DFT results

compound  space group  system  method  result
ordered InSe0.5S0.5  P-3m1, no. 164  2D slab, 2-layer  revPBE+D3(BJ)  electron affinity χ 4.6 eV
TiMo2SiC4  P3m1, no. 156  neutral C vacancy (site 6 of 8), 48-atom simulation cell  r2SCAN  mean radial displacement of the defect's first coordination shell (positive outward) 0.074 Å; maximum atomic displacement in the host lattice 0.504 Å